Calculations on an O_i-As_Si pair in 4H-carborundum (4H polytype, charge 0, spin 1/2, on the quasi-cubic site of Si, about C1 symmetry, nucleus: O with 1 C at 1.38 Å and 2 Si at 1.63 to 2.06 Å, part of the defect, 1.63 Å from the atom with the most spin) with HSE06 (remark: this charge is never the stable one; probably depends on the cell's size) yield a ¹⁷O principal hyperfine coupling constant (smallest in magnitude) of -40.6 MHz, a ¹⁷O A-tensor eigenvalue of intermediate magnitude of -40.8 MHz, a principal component of A(¹⁷O) with the largest absolute value of -42.0 MHz and a core contribution to the ¹⁷O Fermi contact term of -0.89 MHz.
Calculations on the reaction O-[C3H9Si]* + MoF6 → O-MoF5* + [C3H9Si]F at a full inhibitor layer of (dimethylamino)trimethylsilane (bound by SiMe3(NMe2) + H* → SiC3H9* + C2H7N; 2.8 per nm²), less one molecule per cell, on amorphous SiO2 surface with an OH density of 4.1 nm⁻² (A = 1.45 nm², P = 10 Pa) with transition-state theory on r²SCAN+rVV10 (remark: not checked against measurements; an unconfirmed saddle; one patch of a glass that a learned potential made; the separated products may be too high; the slab has a lower form; with estimated vibrations) yield a log10 of the net rate per site in s⁻¹ at 250 °C, ignoring competing reactions of -10.8, a log10 of the net rate per site in s⁻¹ at 400 °C, ignoring competing reactions of -8.5 and a log10 of the net rate per site in s⁻¹ at 550 °C, ignoring competing reactions of -6.9.
Calculations on a surface Si atom (bonded to H and 3 Si, and to Ru of the adsorbate; 0.2 Å below the adsorbate-free surface's top heavy atom) beside the adsorbed product of the step Si-H* + Ru(EtCp)(dmpd) → Si-Ru(EtCp)* + Hdmpd (dmpd = 2,4-dimethylpentadienyl) on Si(100)-(2×1) with the dangling bond of every dimer atom saturated by one H (coverage 0.85 × 10¹⁴ cm⁻²) with HSE06 ΔSCF on r²SCAN+rVV10 geometries (remark: its lab check passed, but had no case like this; the product may have lower forms) yield a BE(Si 2p3/2) relative to E_vac of the surface prior to adsorption (single-line experimental calibration) of 104.04 eV and a binding energy offset of the silicon 2p3/2 photoemission peak from the substrate's own peak of 0.13 eV.
Calculations on an O vacancy holding one H (charge 0; as H on metal; the missing O was bonded to 1 In and 2 Ga; nearest metals In at 1.9 Å, Ga at 2.0 Å, Ga at 2.3 Å, Ga at 3.2 Å and Ga at 3.6 Å) in indium gallium oxide (amorphous, 1 In per 5 Ga) with LAK on r²SCAN geometries (remark: not checked against measurements; a learned potential made the glass; this form is never the stable one in HSE06) yield a second-moment width √M2 of the full In, Ga and H ESR hyperfine envelope of 250.4 mT, a standard deviation of the full EPR spectrum due to In, Ga and H hyperfine splittings excluding the largest-contributing nucleus of 51.3 mT and a spin-density participation ratio normalised to a cell of about 180 atoms of 0.045.
With rev-vdW-DF2 on r²SCAN+rVV10 geometries, we obtain for single lead adatom on suspended monolayer PtSe2 (1T polytype) without defects (remark: the same calculation in r2SCAN+rVV10 missed its lab check; may not be converged) a −ΔE_ads at the most stable site, relative to the free atom of 1.85 eV and an energy of the transition state for crossing the sheet, with the free atom as zero of 0.67 eV.
With DLPNO-CCSD(T)/CBS//B3LYP-D4 plus ωB97M-V/SMD solvation, we obtain for hydrolytic cleavage of the silicon–carbon bond in SiF3-CH2SiH3 (a molecular model for SiC or SiCO) by H3O⁺ in aqueous acid (explicit solvation by 3 further H2O, 1 mol dm⁻³ etchant, by an associative mechanism) (remark: this method missed its lab check; probably too high, as the hydronium must stay beside the bond) a Gibbs free energy of association of the separated reactants into the reactant complex at 25 °C of 41.2 kJ mol⁻¹, a relative Gibbs energy of the intermediate adduct (25 °C, separated reactants taken as zero) of 73.6 kJ mol⁻¹, a Gibbs energy of the second transition state relative to the separated reactants (Si-O forms, Si-C breaks and 3 H transfers, 25 °C) of 196.1 kJ/mol and a relative Gibbs energy of the post-reaction complex (25 °C, separated reactants as zero) of -21.3 kJ mol⁻¹.
Calculations on a free-standing 1.06 nm thick (110) film of IrAl (Pm-3m) (5 atomic layers, with 7.9 N atoms/nm² adsorbed in an ordered layer on the top face, 300 K, current along [1-10]) with PBEsol on rescaled r²SCAN geometries (remark: not checked against measurements) yield a ballistic conductance per unit width at E − EF = -0.2 eV of 7.38 G₀/nm, a ballistic conductance per unit width at E − EF = -0.1 eV of 6.85 G₀/nm, a ballistic conductance per unit width at E − EF = +0.1 eV of 5.13 G₀/nm and a ballistic conductance per unit width at E − EF = +0.2 eV of 4.75 G₀/nm.
With r²SCAN+rVV10, we obtain for Si DB with N_2O backbonding near the Si2N2O/Si(001) interface (3.4 Å into the amorphous Si2N2O from interface 2, total charge 0, reaction: Si• + H2O → Si-OH + H) (remark: one path at one site in one model; the bonds that change differ from those named; the released atom ends up bonded, not free; not checked against measurements) an apparent activation energy relative to the separated neutral dangling bond and gas-phase H2O of 0.97 eV and an EFS relative to neutral DB + H2O(g) of -0.81 eV.
Calculations on the gas-phase dissociation ZrMeF⁺ → ZrF⁺ + CH3 with ωB97M-V//ωB97X-D3(BJ) (remark: not checked against measurements) yield a 0 K dissociation energy of 3.08 eV.
Calculations on the V_O-2H complex in a-InGaO with In:Ga = 2:1 (site-averaged) with DD-PBE0 + transition-state theory with r²SCAN prefactors (remark: a learned potential made the glass; not checked against measurements; only 4 of 8 sites gave a value; in r2SCAN it would probably ionise first at some sites) yield a log10 of the per-second rate, lowest barrier, for 2 M–H → M–H + hydroxyl at charge 0 and 100 °C of -3.8, a log10 of the per-second rate, lowest barrier, for 2 M–H → M–H + hydroxyl at charge 0 and 250 °C of 1.1 and a log10 of the per-second rate, lowest barrier, for 2 M–H → M–H + hydroxyl at charge 0 and 400 °C of 3.8.
With harmonic transition-state theory on RPBE//rev-vdW-DF2, we obtain for cyclo[C(CCH2)CHCH(O)CHCH](ads) + O(ads) → cyclo[C(CCH)CHCH(O)CHCH](ads) + OH(ads) on Ru(10-11) a log10 of the forward rate coefficient in s⁻¹ per surface site at 200 °C, for unit coverages of the reactants of -2.2, a log10 of the forward rate coefficient in s⁻¹ per surface site at 300 °C, for unit coverages of the reactants of 0.4, a log10 of the forward rate coefficient in s⁻¹ per surface site at 400 °C, for unit coverages of the reactants of 2.2 and a log10 of the backward rate constant in site⁻¹ s⁻¹ at 300 °C and unit coverages of 2.7.
Calculations on an O atom (bonded to 1 In, 1 Ga and 1 Zn; 3.96 Å from the defect) at interstitial H (charge +1; as a hydroxyl; nearest metals In at 2.5 Å, Ga at 2.6 Å, Ga at 2.7 Å, Zn at 2.7 Å and In at 3.0 Å) in a-InGaZnO4 with r2SCAN (remark: not checked against measurements; a learned potential made the glass; without the cell's charged background, about 0.2 eV higher per unit of positive charge; with the core hole its sign may differ) yield an initial-state oxygen 1s core-electron binding energy minus its mean value in the film without defects of -0.32 eV and a change in the atom's initial-state O 1s binding energy on introducing the defect of 0.10 eV.